Simulation summary

- oxygen vacancy in amorphous Ga–Zn–O (Ga:Zn = 2:1): HSE06 (remark: a learned potential made the glass; not checked against measurements) standard deviation over samples of the long-range migration barrier from the deepest site (charge +2) 0.27 eV
- alpha-Al₂O₃, magnesium replacing aluminum (Mg_Al): r2SCAN Bader charge of the Mg atom (defect charge -1) 1.75 e
- Al(CH₃)₂Br on Mo(111): RPBE//rev-vdW-DF2 (remark: the same calculation in rev-vdW-DF2 missed its lab check) adsorption energy (negative if bound) -2.18 eV, formation energy (against Al(s), HBr(g), CH4(g) and H2(g)) -1.93 eV
- Σ9 (110) twist grain boundary in fcc Cu: r²SCAN + Landauer transport (remark: this method missed its lab check) specific resistance 0.239 fΩ m², mean electron reflection probability 21.9 %, Landauer conductance per area 0.9161 ×10¹⁵ S/m²